| Crystal | Symmetry | Case | Method | Remark | Lowest principal value of the elastic dipole (positive if it expands the crystal) (charge -1, Fermi level at the valence band top) [eV] | Middle principal value of the elastic dipole (positive if it expands the crystal) (charge -1, Fermi level at the valence band top) [eV] | Highest principal value of the elastic dipole (positive if it expands the crystal) (charge -1, Fermi level at the valence band top) [eV] |
|---|---|---|---|---|---|---|---|
| monoclinic HfO2 | P21/c | Ti on Hf's site next to interstitial F, in its lowest form at each charge | HSE06 | not checked against measurements | -6.4 | -2.7 | -0.9 |